Computed values

| Crystal | Space group | System | Functional | Result |
|---|---|---|---|---|
| C₂H₁₀As₂N₂O₄ | C2/c, no. 15 | H vacancy, frac. coords [0.15, 0.19, 0.95], Wyckoff symbol 8f | r2SCAN+rVV10 with HSE06 band edges | unpaired electrons (charge +1) 0.00; unpaired electrons (charge 0) 1; unpaired electrons (charge -1) 0.00 |
| ScBaAs | P4/nmm, no. 129 | - | r2SCAN+rVV10 | layer thickness between outermost nuclei 6.29 Å; layer strain when freed -0.5 %; layer spacing in the crystal 10.51 Å; shortest contact between layers 5.07 Å |